First-principles data

optPBE-vdW run on SrRh2B2N in No. 139 (remark: without LO-TO splitting) finished: maximum zone-center phonon frequency (no LO-TO splitting) = 1150 cm⁻¹
PET-OMat-S (machine-learned potential) run on CaCu4In in No. 216, uniaxially strained by +1.5% along [001], zero transverse strain (remark: without LO-TO splitting) finished: maximum zone-center phonon frequency (no LO-TO splitting) = 234 cm⁻¹
MACE-MPA-0 (machine-learned potential) run on MgCu3In2 in P-3m1 (remark: without LO-TO splitting) finished: maximum zone-center phonon frequency (no LO-TO splitting) = 218 cm⁻¹
PET-OMAD-S (machine-learned potential) run on ordered Na0.5Li0.5BeBi in No. 164 (remark: without LO-TO splitting) finished: maximum zone-center phonon frequency (no LO-TO splitting) = 427 cm⁻¹
PET-OMAD-S (machine-learned potential) run on HfTa2W3 in No. 35 (remark: without LO-TO splitting) finished: maximum zone-center phonon frequency (no LO-TO splitting) = 195 cm⁻¹
CHGNet 0.3.0+D3(BJ) (machine-learned potential) run on MgBe2SeS2 in No. 9, uniaxially strained by +2.4% along [001], zero transverse strain (remark: without LO-TO splitting) finished: maximum zone-center phonon frequency (no LO-TO splitting) = 480 cm⁻¹
rev-vdW-DF2 run on Ti3S in R-3c (remark: without LO-TO splitting) finished: maximum zone-center phonon frequency (no LO-TO splitting) = 491 cm⁻¹
DFT (PBEsol) run on La2GeMoO8 in No. 82, +2.4% equibiaxial strain in (001) (remark: without LO-TO splitting) finished: maximum zone-center phonon frequency (no LO-TO splitting) = 866 cm⁻¹
HSE06 hybrid DFT run on Na3ClBr2 in No. 164 (remark: without LO-TO splitting) finished: maximum zone-center phonon frequency (no LO-TO splitting) = 211 cm⁻¹
r2SCAN meta-GGA run on gallium antimonate (GaSbO4) in No. 14 (remark: without LO-TO splitting) finished: maximum zone-center phonon frequency (no LO-TO splitting) = 804 cm⁻¹
HSE06 hybrid DFT run on Hf2CuGe in No. 123 (remark: without LO-TO splitting) finished: maximum zone-center phonon frequency (no LO-TO splitting) = 209 cm⁻¹
DFT (PBEsol) run on Mg2Mn2SeTe3 in P-4m2 (remark: not the ground state; without LO-TO splitting) finished: maximum zone-center phonon frequency (no LO-TO splitting) = 291 cm⁻¹
r2SCAN meta-GGA run on ordered Ga0.2Al0.8P0.4As0.6 in No. 119, -1.5% [110] uniaxial strain (remark: without LO-TO splitting) finished: maximum zone-center phonon frequency (no LO-TO splitting) = 444 cm⁻¹
r2SCAN meta-GGA run on VAsP in No. 12 (remark: without LO-TO splitting) finished: maximum zone-center phonon frequency (no LO-TO splitting) = 391 cm⁻¹
HSE06 hybrid DFT run on Ni2SnIn in No. 123 (remark: without LO-TO splitting) finished: maximum zone-center phonon frequency (no LO-TO splitting) = 194 cm⁻¹
DFT (PBEsol) run on CsTl2InCl6 in R3, on the lattice of CsK2InCl6 (remark: without LO-TO splitting) finished: maximum zone-center phonon frequency (no LO-TO splitting) = 260 cm⁻¹
PET-OMat-S (machine-learned potential) run on ilmenite-type MnNiO3 in No. 148, -2% equibiaxial strain in (0001) (remark: without LO-TO splitting) finished: maximum zone-center phonon frequency (no LO-TO splitting) = 644 cm⁻¹
HSE06 hybrid DFT run on L12 Ni3Fe in No. 221, -1.2% equibiaxial strain in (001) (remark: without LO-TO splitting) finished: maximum zone-center phonon frequency (no LO-TO splitting) = 310 cm⁻¹
HSE06 hybrid DFT run on Sc2TiGeC in No. 123 (remark: without LO-TO splitting) finished: maximum zone-center phonon frequency (no LO-TO splitting) = 624 cm⁻¹
r2SCAN meta-GGA run on InAl5AsSb5 in P3m1, at 6 GPa (remark: without LO-TO splitting) finished: maximum zone-center phonon frequency (no LO-TO splitting) = 396 cm⁻¹
SevenNet-0 (machine-learned potential) run on Cs3AgTe in No. 176, -1.5% [0001] uniaxial strain (remark: without LO-TO splitting) finished: maximum zone-center phonon frequency (no LO-TO splitting) = 197 cm⁻¹
DFT (PBEsol) run on half-Heusler MgAuSn in No. 216 (remark: without LO-TO splitting) finished: maximum zone-center phonon frequency (no LO-TO splitting) = 212 cm⁻¹
PET-OMat-S (machine-learned potential) run on BeCd2O3 in No. 44 (remark: without LO-TO splitting) finished: maximum zone-center phonon frequency (no LO-TO splitting) = 736 cm⁻¹
SevenNet-l3i5 (machine-learned potential) run on CaPtZnAl2 in I4mm (remark: without LO-TO splitting) finished: maximum zone-center phonon frequency (no LO-TO splitting) = 297 cm⁻¹
r2SCAN meta-GGA run on K3F2Br in No. 71 (remark: without LO-TO splitting) finished: maximum zone-center phonon frequency (no LO-TO splitting) = 234 cm⁻¹
SevenNet-0 (machine-learned potential) run on ZrSi3C4 in No. 115 (remark: without LO-TO splitting) finished: maximum zone-center phonon frequency (no LO-TO splitting) = 820 cm⁻¹
HSE06 hybrid DFT run on Mn2AlGe in I4mm, +2% uniaxial strain along [110] (remark: without LO-TO splitting) finished: maximum zone-center phonon frequency (no LO-TO splitting) = 470 cm⁻¹
DFT (PBEsol) run on Pt2AuZn in No. 25 (remark: without LO-TO splitting) finished: maximum zone-center phonon frequency (no LO-TO splitting) = 185 cm⁻¹
PET-OMAD-S (machine-learned potential) run on ordered SrS0.75Se0.25 in No. 221 (remark: without LO-TO splitting) finished: maximum zone-center phonon frequency (no LO-TO splitting) = 196 cm⁻¹
PET-OMAD-S (machine-learned potential) run on K2YRuO6 in No. 225 (remark: without LO-TO splitting) finished: maximum zone-center phonon frequency (no LO-TO splitting) = 807 cm⁻¹
DFT (PBEsol) run on Ni8Sn in I4/mmm (remark: without LO-TO splitting) finished: maximum zone-center phonon frequency (no LO-TO splitting) = 281 cm⁻¹
DFT (PBEsol) run on Nb4Ti3Mo2 in No. 164 (remark: without LO-TO splitting) finished: maximum zone-center phonon frequency (no LO-TO splitting) = 241 cm⁻¹